Computed values

Q: What does PBEsol give for Cu4KTe2S(103) (P4/mmm)?
A: The surface energy is 0.20 J/m2.

Q: What does r2SCAN give for Tm2HfN3 (Immm)?
A: The density is 12.06 g/cm³, the energy above competing phases is 10 meV/atom and the states at Fermi level is 0.17 per eV per atom.

Q: What does r²SCAN+rVV10 give for Ca3Tl4O9 (C2/m)?
A: The energy of formation is -1.77 eV/atom.

Task: estimate the r²SCAN+rVV10 result for BiSc2Te(210) (Pbcm).
Answer: work function 4.21 eV

Q: What does r²SCAN+rVV10 give for SnAg3Ge3SiP6 (I222)?
A: The theoretical band gap is 0.70 eV.

Task: estimate the r2SCAN result for the (10-10) surface of BaSr3In6Ga2Ge15 (R3) (remark: perhaps lowered by a distortion).
Answer: surface energy 0.70 J/m2

Q: What does r2SCAN give for YAlTe2Cl2 (P2/c)?
A: The theoretical band gap is 2.67 eV.

Task: estimate the r²SCAN+rVV10 result for Zn2CuLuTe4(11-20) (R3m).
Answer: ionization energy 5.04 eV

Q: What does r2SCAN give for CuBS2 (I-42d)?
A: The shear modulus is 69 GPa and the Young's modulus is 175 GPa.

Task: estimate the an optimally tuned hybrid with spin-orbit coupling result for CdHgMgCs2Te4 (I222).
Answer: theoretical band gap 2.67 eV

Task: estimate the r2SCAN result for AlCa2SbO6(111) (P21/c) (remark: may be polar).
Answer: surface energy 1.78 J/m2

Task: estimate the HSE06 result for Al8Be2SiO16 (R3m).
Answer: theoretical band gap 6.99 eV